Computed values

## LiYPo2 (space group R-3m)
PET-MAD-S 1.6 (machine-learned potential) results
G_VRH: 16.53 GPa
Hill Young's modulus E_H: 42.45 GPa
elastic stiffness coefficient c11: 70.49 GPa
elastic stiffness coefficient c12: 20.94 GPa
elastic stiffness coefficient c13: 17.08 GPa
elastic stiffness coefficient c33: 49.44 GPa

## CoPt2Pd (space group P4/mmm)
PBEsol+SOC results
magnetization M: 0.67 Bohr magnetons per atom

## V3GeSi5 (space group I4mm)
DFT (r2SCAN) results
average volume per atom: 12.9 A^3/atom

## K4Li2AlGaP4 (space group I222), under an applied pressure of 4 GPa
PBE0 results
calculated lowest direct bandgap: 3.542 eV